{"compound": "amorphous InGaZnO4", "system": "Ga atom (bonded to 4 O; 3.21 Å from the defect) at interstitial H (charge +1; as a hydroxyl; nearest metals Zn at 2.3 Å, Zn at 2.3 Å, Zn at 2.5 Å, In at 2.6 Å and Ga at 2.9 Å)", "method": "LAK on r2SCAN geometries", "remark": "such values missed their lab check; a learned potential made the glass", "⁷¹Ga QCC (C_Q) [MHz]": 17.6}